tetragonal SbSeO (I4/mmm), in the BiSeO lattice; HSE06 hybrid DFT; computed lowest direct band-gap energy E_dir: 0.657 eV
trigonal NaCaLuF6 (P3); DFT (PBEsol); computed lowest direct band-gap energy E_dir: 7.257 eV
LiNbO3-type ZnSnO3 (R3c), -0.75% isotropic strain within the (11-20) plane; PBE0; computed lowest direct band-gap energy E_dir: 3.908 eV; vs expt.: unstrained ZnSnO3 (R3c): band gap = 3.4 eV
tetragonal ordered Sr0.5Ca0.5F2 (P4/mmm), -3% isotropic strain within the (001) plane; DD-RSH-CAM; computed lowest direct band-gap energy E_dir: 13.29 eV